Simulation summary

Within r2SCAN+rVV10, one Ne atom in amorphous SiO2 of low density (at one cell's bottleneck, in a ring of 8 Si and 8 O atoms, centred 2.29 Å from the nearest atom of the undisturbed glass, closest contact Ne to O 2.51 Å, at the transition state) (remark: the glass is a bond-switching model) is found to have a harmonic wavenumber of the guest with the glass held still (highest mode) of 230 cm-1 and a harmonic wavenumber of the guest with the glass held still (2nd highest mode) of 90 cm-1.